DFT results

Formula & Space group & System & Functional & Remark & Result \\
\hline
Hf$_2$TiTe$_6$ & P$\bar{3}$m1 & +2% equibiaxial strain in (0001) & r2SCAN-L & - & electronic density of states near the Fermi level (within about 0.2 eV) 0.294 states/eV per atom \\
In$_4$Al$_2$NSbAs$_4$ & Pm & [100] axis strained uniaxially by +1% & GGA-PBEsol & without LO-TO splitting & highest phonon wavenumber at q = 0 (without LO–TO splitting) 485 cm⁻¹ \\
SrPt$_2$Al$_9$ & P6/mmm & - & HSE & without LO-TO splitting & highest phonon wavenumber at q = 0 (without LO–TO splitting) 513 cm⁻¹ \\
ScAl3N4 & P3m1 & +1% biaxial strain in the (0001) plane, other dimensions held & HSE & - & computed smallest direct gap 4.263 eV \\
In$_3$Ga$_2$Al$_2$As$_7$ & R3m & - & GGA-PBEsol & - & volume per atom 25.0 Å3/atom \\
SrWF6 & P312 & - & rSCAN & doubtful: it includes the strain energy of another functional's geometry & enthalpy of formation -3.06 eV atom⁻¹ \\
Mn6GaSn2Si3 & Cmmm & - & MACE-MPA-0 (machine-learned potential) & - & Θ$_D$ (elastic) 302.2 K \\
HfNbMo$_2$ & Pm & at the lattice parameters of TiNbMo$_2$ & GGA-PBEsol & - & electronic density of states near the Fermi level (within about 0.2 eV) 0.907 states/eV per atom; mean Fermi speed 4.774 10⁵ m/s; unscreened plasma energy averaged over polarisation directions 7.383 eV; direction-averaged ρλ 5.981 10⁻¹⁶ Ω m² \\